Compound & Space group & Case & Method & Remark & Average electron effective mass [m₀] \\
\hline
orthorhombic Ba$_{2}$LaTaO$_{6}$ & Pmm2 & at p = 2 GPa & PBEsol & doubtful: two programs disagree under PBEsol & 2.01 \\
monoclinic GeSiN$_{2}$O & Cc & - & LDA & - & 0.47 \\
tetragonal Ga$_{2}$Al$_{3}$As$_{5}$ & I$\bar{4}$m2 & at p = 6 GPa & PBE+D3 & doubtful & 0.36 \\
hexagonal WMoSe$_{4}$ & P$\bar{6}$m2 & (0001) plane strained biaxially by +1.5% & GFN1-xTB (tight binding) & - & 0.97 \\
monoclinic TlGa$_{2}$AlP$_{4}$ & Pm & - & PBE & - & 0.09 \\
monoclinic In$_{2}$GaAlS$_{5}$O & Cm & - & PBEsol & - & 0.18 \\
rhombohedral ZnSnO$_{3}$ (zinc tin trioxide) & R3c & (0001) plane strained biaxially by -2.4% & PBE & - & 0.19 \\
WMoTe4 & P-6m2 & +1.5% biaxial strain in the (0001) plane, other dimensions held & rev-vdW-DF2 & doubtful & 0.80 \\
pyrochlore Pb$_{2}$Nb$_{2}$O$_{7}$ & - & - & PBE & - & 0.92 \\
rhombohedral YSc$_{3}$Al$_{3}$N$_{7}$ & R3m & - & BLYP & doubtful: the gap is so narrow that the bands may be inverted & 0.36 \\
tetragonal ZrHfO$_{4}$ & I$\bar{4}$m2 & (001) in-plane biaxial strain of +3%, no out-of-plane cell relaxation & r²SCAN & - & 0.70 \\
HfO$_{2}$ (hafnium(IV) oxide) & - & 2D form & PBEsol+SOC & - & 1.03 \\
monoclinic HfGeO$_{4}$ (hafnium germanate) & P2/c & - & PBEsol & doubtful & 0.55 \\
In3BP4 & P-43m & at 0.5 GPa & GLLB-SC & - & 0.27 \\
rhombohedral Ti$_{2}$Si$_{3}$C$_{5}$ & R3m & (0001) plane strained biaxially by +1.2% & PBEsol & - & 0.71 \\
orthorhombic germanium(II) selenide & - & +1.5% [001] uniaxial strain, lateral dimensions fixed & r²SCAN+rVV10 & - & 0.26 \\